DFT results

Formula  Symmetry  Case  Theory  Theoretical direct gap E_g,dir [eV]
ordered CsSnCl2.5I0.5  Amm2, No. 38  (001) plane strained biaxially by +2%, remaining dimensions unchanged  M06-2X  4.408
K2H6GeO6  R-3, No. 148  -  HSE06  6.245